Computed values

NaBa2TcO6 in Fm-3m by G0W0 from r²SCAN → smallest direct energy gap from single-shot GW with r²SCAN orbitals and eigenvalues 2.74 eV, smallest vertical gap minus band gap by single-shot GW on r2SCAN orbitals 0.05 eV
Hf5Sn2Te2Se10 in Pm, no spin by r²SCAN+rVV10 → calculated density 6.90 g/cm³, cohesion energy 5.03 eV atom⁻¹